Computed values

When a 2D sheet of In₄TeSe₂S is calculated with DFT-PBE, the mixing energy relative to isostructural In₄Se₃S and In₄Te₃S sheets is 0.980 meV per atom.

Experimentally, bulk Si (Fd-3m) has a smallest direct gap of 3.4 eV (300 K). When the (001) surface of diamond cubic Si in Fd-3m (13.7 Å film, hydrogen-capped) is calculated with optB86b-vdW, the computed Eg (direct) is 1.057 eV.

We ran DFT-r2SCAN on rhombohedral InGaTe₂ in #166 and found that its electronic density of states near the Fermi level (within about 0.2 eV) is 0.410 states/eV per atom and its average Fermi velocity is 9.325 10⁵ m/s.

When the (11-20) surface of RhPt in R-3m (5.4 Å film) is calculated with PET-MAD-S 1.6 (machine-learned potential), the surface energy γ is 2.45 J/m^2.

We ran DFT-PBEsol on the (110) surface of CaHF in F-43m (5.7 Å film) and found that its EA is 0.86 eV.

We ran DFT-PBEsol on the (11-20) face of trigonal InGaNSb in #156 (7.8 Å film) and found that its surface energy γ is 0.22 J/m^2.

We ran DFT-PBE on a neutral Zn-on-Se antisite (site 2 of 5) in Cd5ZnSSe5 in P3m1 (36-atom cell) (remark: doubtful: the moment doesn't fit the electron count, so bands are partly filled on this k-mesh) and found that its net spin magnetisation per cell is 1.751 μ_B and its largest atomic spin magnetic moment is 0.152 μ_B.

We ran LDA (VWN) on hexagonal LuAl₃ in #194 and found that its electronic density of states near the Fermi level (within about 0.2 eV) is 0.362 states/eV per atom.

When the (110) face of cubic RuRhGa₂ in #225 (6.3 Å film) is calculated with DFT-PBE, the computed E_gap is 0.00 eV.

When monoclinic Fe₃Co₂Ni₃ in #6 is calculated with PET-OMat-S (machine-learned potential), the mean atomic volume is 10.6 Å^3/atom.

When SnGeSi4O12 in C2 is calculated with rigid-ion Morse (force field), the bulk modulus K is 26 GPa.

We ran DFT-PBEsol on the (101) face of ThCr2Si2-type SrCo₂P₂ in #139 (7.1 Å film) and found that its surface energy γ is 1.28 J/m^2.